LDA run on HfRuI6 (space group P-31m) finished: shear modulus (Hill average) = 12.43 GPa, Young's modulus (Hill average) = 30.86 GPa, elastic constant C11 = 32.60 GPa, elastic constant C12 = 8.42 GPa, elastic constant C13 = 12.23 GPa
HSE06 run on CrNbN2 (space group Cm, #8) finished: largest spin moment on one atom = 2.699 μB
r2SCAN run on NaIn3 (space group Pm-3m, #221) finished: energy of formation = -0.16 eV/atom
HSE06+D3 run on fcc Ar (space group Fm-3m, #225), at 6 GPa finished: lattice constant a = 4.654 Å, density = 2.632 g/cm³, mean distance to the nearest neighbour = 3.291 Å, shortest distance from Ar to its first shell of neighbours = 3.291 Å, longest distance from Ar to its first shell of neighbours = 3.291 Å, change in volume = -40.74 %; vs experiment: Ar (fcc, Fm-3m) at ambient pressure: a = 5.31 Å (4 K), density = 1.77 g/cm³
r2SCAN+D3(BJ) run on HfTaSe4 (space group P-3m1), +1% biaxial strain in the (0001) plane finished: density of states within about 0.2 eV of the Fermi level = 0.399 states/eV per atom, energy relative to the unstrained cell = 2.080 meV/atom, mean in-plane stress, positive in tension = 1.513 GPa
r2SCAN+rVV10 run on Cu2Cr3NbS8 (space group R-3m) finished: volume = 17.4 Å³/atom
rev-vdW-DF2 run on PtAs2O2 (space group R-3m) (remark: doubtful) finished: density of states within about 0.2 eV of the Fermi level = 0.364 states/eV per atom
r2SCAN run on Ba2YTaO6 (space group P4/mmm) (remark: doubtful) finished: mean electron mass = 0.51 m_e